| formula | case | theory | remark | estimated asymptotic outward kinetic energy of GeO for an initial recoil energy of 5.461 eV [eV] | estimated asymptotic outward kinetic energy of GeO for an initial recoil energy of 6.09 eV [eV] | estimated asymptotic outward kinetic energy of GeO for an initial recoil energy of 6.533 eV [eV] |
|---|---|---|---|---|---|---|
| initially bare Ge(100), with buckled dimers (p(2×2)), then modified (added O: 0.8 per nm²) | recoil ejection of GeO from the surface, kick along the outward normal to the group GeO as a whole with ligands that it shared with its neighbours, which has 2 Ge-Ge and 1 O-Ge bonds to the surface and whose Ge lies 0.07 Å below the highest atom, 1.28 nm² cell at 0 K | r2SCAN molecular dynamics | not checked against measurements | 0.19 | 1.07 | 0.84 |